[r2SCAN] CePt2Sn2 in P4/nmm: sizes of spin moments (with spin-orbit coupling, Ce) = 1.02 μB, net spin moment (with spin-orbit coupling) = 1.05 μB per formula unit
[r2SCAN] Y4P3S in I4/mmm: volume = 22 Å³/atom